1. Ag2 Ba1 Ge1 Se3 Te1 (P1): HSE calculated bandgap 0.63 eV